Computed values

With r2SCAN, we obtain for MgZnIn2 [P4/mmm] a plasma frequency of 9.97 eV, an rms band velocity at the Fermi level of 15.5 ×10⁵ m/s, a resistivity–mean free path product (ρλ) of 7.79 ×10⁻¹⁶ Ω m², a minimum plasma frequency of 9.51 eV, a largest intraband plasma frequency of 10.19 eV and a resistivity–mean free path product along the best axis of 7.47 ×10⁻¹⁶ Ω m².

Calculations on Cu3Pt3Te8 [R-3m] with r²SCAN+rVV10 yield a plasma frequency of 2.78 eV, an rms band velocity at the Fermi level of 3.68 ×10⁵ m/s, a resistivity–mean free path product (ρλ) of 25.6 ×10⁻¹⁶ Ω m², a minimum plasma frequency of 2.48 eV, a largest intraband plasma frequency of 2.92 eV and a resistivity–mean free path product along the best axis of 23.9 ×10⁻¹⁶ Ω m².

Calculations on ZnCr₄GeN₂ [P6̄m2, No. 187] with r2SCAN yield a plasma frequency of 2.18 eV, an rms band velocity at the Fermi level of 1.97 ×10⁵ m/s, a resistivity–mean free path product (ρλ) of 22.2 ×10⁻¹⁶ Ω m², a minimum plasma frequency of 0.69 eV, a largest intraband plasma frequency of 2.63 eV and a resistivity–mean free path product along the best axis of 15.6 ×10⁻¹⁶ Ω m².

With r2SCAN, we obtain for Al₄Ti₃C₆ [R3̄m, No. 166] a plasma frequency of 2.80 eV, an rms band velocity at the Fermi level of 4.42 ×10⁵ m/s, a resistivity–mean free path product (ρλ) of 30.2 ×10⁻¹⁶ Ω m², a minimum plasma frequency of 0.67 eV, a largest intraband plasma frequency of 3.40 eV and a resistivity–mean free path product along the best axis of 20.6 ×10⁻¹⁶ Ω m².

With r2SCAN, we obtain for Rh₅Mg₄Sc [P4/mmm, No. 123] a plasma frequency of 6.07 eV, an rms band velocity at the Fermi level of 7.11 ×10⁵ m/s, a resistivity–mean free path product (ρλ) of 9.86 ×10⁻¹⁶ Ω m², a minimum plasma frequency of 5.29 eV, a largest intraband plasma frequency of 6.43 eV and a resistivity–mean free path product along the best axis of 8.58 ×10⁻¹⁶ Ω m².

With r2SCAN, we obtain for Al₂Ni₂La [Fddd, No. 70] a plasma frequency of 3.21 eV, an rms band velocity at the Fermi level of 3.38 ×10⁵ m/s, a resistivity–mean free path product (ρλ) of 17.3 ×10⁻¹⁶ Ω m², a minimum plasma frequency of 2.90 eV, a largest intraband plasma frequency of 3.65 eV and a resistivity–mean free path product along the best axis of 13.9 ×10⁻¹⁶ Ω m².

Calculations on TiPd5In2 [I4/mmm] with r2SCAN yield a plasma frequency of 3.37 eV, an rms band velocity at the Fermi level of 5.22 ×10⁵ m/s, a resistivity–mean free path product (ρλ) of 24.4 ×10⁻¹⁶ Ω m², a minimum plasma frequency of 2.90 eV, a largest intraband plasma frequency of 3.58 eV and a resistivity–mean free path product along the best axis of 22.3 ×10⁻¹⁶ Ω m².

Calculations on Ga₂ZnSr₅ [I4/mcm, No. 140] with r2SCAN yield a plasma frequency of 1.62 eV, an rms band velocity at the Fermi level of 2.73 ×10⁵ m/s, a resistivity–mean free path product (ρλ) of 54.4 ×10⁻¹⁶ Ω m², a minimum plasma frequency of 1.48 eV, a largest intraband plasma frequency of 1.69 eV and a resistivity–mean free path product along the best axis of 51.3 ×10⁻¹⁶ Ω m².

Calculations on In₆YSr₅ [Immm, No. 71] with r2SCAN yield a plasma frequency of 3.60 eV, an rms band velocity at the Fermi level of 6.02 ×10⁵ m/s, a resistivity–mean free path product (ρλ) of 24.5 ×10⁻¹⁶ Ω m², a minimum plasma frequency of 3.04 eV, a largest intraband plasma frequency of 4.08 eV and a resistivity–mean free path product along the best axis of 20.1 ×10⁻¹⁶ Ω m².

Calculations on GaRh₂Y [Fm3̄m, No. 225] with r2SCAN yield a plasma frequency of 2.66 eV, an rms band velocity at the Fermi level of 5.39 ×10⁵ m/s and a resistivity–mean free path product (ρλ) of 42.6 ×10⁻¹⁶ Ω m².

With r²SCAN+rVV10, we obtain for La₂TeS [R3̄m, No. 166] a plasma frequency of 2.21 eV, an rms band velocity at the Fermi level of 4.27 ×10⁵ m/s, a resistivity–mean free path product (ρλ) of 45.2 ×10⁻¹⁶ Ω m², a minimum plasma frequency of 1.22 eV, a largest intraband plasma frequency of 2.57 eV and a resistivity–mean free path product along the best axis of 34.2 ×10⁻¹⁶ Ω m².

Calculations on InPt₃Sr₂Si₄ [P4̄m2, No. 115] with r2SCAN yield a plasma frequency of 4.93 eV, an rms band velocity at the Fermi level of 7.21 ×10⁵ m/s, a resistivity–mean free path product (ρλ) of 15.0 ×10⁻¹⁶ Ω m², a minimum plasma frequency of 3.72 eV, a largest intraband plasma frequency of 5.43 eV and a resistivity–mean free path product along the best axis of 12.7 ×10⁻¹⁶ Ω m².